free-standing α-PbO2-type (Pbcn) TiO2(001) slab with 10 cation layers, Miller indices referred to a 4.5 × 5.5 × 4.9 Å cell, clean surface by one-shot HSE06 on r²SCAN+rVV10 orbitals and geometries (remark: not checked against measurements; these methods wrongly put other TiO2 phases below rutile) -> total energy referenced to the bulk rutile structure (space group P42/mnm) 173.0 meV per cation, bulk energy of the corresponding polymorph with respect to rutile (P42/mnm) -8.7 meV per cation